Na₂HfWO₆ (space group R3̄, rhombohedral) by MS1 -> E_f -2.60 eV per atom
Fe₂CoGe (space group P4/mmm, tetragonal), in the unit cell of Fe₂SiGe by GGA-PBEsol -> minimum optical phonon frequency ω_min at the Γ point (imaginary modes negative) 37.25 cm-1
ordered MgYCuAs₁.₅P₀.₅ (space group Cm, monoclinic) by GGA-PBEsol -> minimum optical phonon frequency ω_min at the Γ point (imaginary modes negative) 58.76 cm-1
MgPbCdO₂ICl (space group Cm, monoclinic) by r²SCAN (remark: doubtful) -> CBM effective mass 0.68 m_e
ordered HgSe₀.₅Te₀.₅ (space group P3m1, trigonal), in the unit cell of Cd₂SeTe by GGA-PBEsol -> minimum optical phonon frequency ω_min at the Γ point (imaginary modes negative) 14.47 cm-1
BaYNO (space group P4/mmm, tetragonal) by r²SCAN -> hole effective mass (harmonic mean over directions) 0.258 m_e
RbNa₂SbO₄ (space group I4̄2m, tetragonal) by r²SCAN (remark: without LO-TO splitting) -> highest-frequency Γ mode without LO–TO splitting 719 cm-1
NbRuBi (space group F-43m) by r²SCAN -> CBM effective mass 0.32 m_e
ordered Co₄Si₀.₅Ge₀.₅ (space group P4/m, tetragonal) by HSE -> E_f -0.26 eV per atom
B₂NP (space group P3m1, trigonal), under biaxial strain of +3% in the (101̄0) plane, other dimensions fixed by HSE -> calculated band-gap energy 1.13 eV
W2Cu (space group P-3m1) by HSE -> cell volume per atom 14.7 A^3/atom
Zr₂PtS₆ (space group P3̄m1, trigonal) by r2SCAN+D3(BJ) (remark: without LO-TO splitting) -> highest-frequency Γ mode without LO–TO splitting 363 cm-1